Computed values

Cu2SnS2Se (space group Cmc21, no. 36), (110) slab, d_slab = 11.6 Å
functional: optB86b-vdW
remark: doubtful: it includes the strain energy of another functional's geometry
surface energy: 0.55 J/m²

BaInAlTe4 (space group P4/nbm, no. 125), (100) slab, d_slab = 12.8 Å
functional: HSE06
mean distance to the nearest neighbour: 2.795 Å
distance between the film's outermost nuclei: 11.68 Å
shortest distance between two atoms: 2.624 Å